Calculated properties

Q: What does transition-state theory on optB88-vdW//r2SCAN+rVV10 (no better than guessing on published processes) give for the initial uptake of MoO2Br2 with no inhibitor on amorphous MoO3 with 4.1 OH per nm² (a model of molybdenum's native oxide) versus amorphous SiO2 with 4.1 OH per nm² (precursor at 10 Pa) (remark: r2SCAN+rVV10 missed its lab check on sticking probabilities; first steps on ideal surfaces, not a film's selectivity; one patch of a glass that a learned potential made; the limits are for a further step that takes 1 s or no time; the slab has a lower form; this approach missed its lab check on selectivity; uptake on oxidised Mo is rough)?
A: The lower limit of log10 of the uptake rate on oxidised Mo over that on SiO2 (250 °C) is -3.4, the lower limit of log10 of the uptake rate on oxidised Mo over that on SiO2 (400 °C) is -2.6, the lower limit of log10 of the uptake rate on oxidised Mo over that on SiO2 (550 °C) is -2.0, the upper limit of log10 of the uptake rate on oxidised Mo over that on SiO2 (250 °C) is 3.8, the upper limit of log10 of the uptake rate on oxidised Mo over that on SiO2 (400 °C) is 3.1 and the upper limit of log10 of the uptake rate on oxidised Mo over that on SiO2 (550 °C) is 2.6.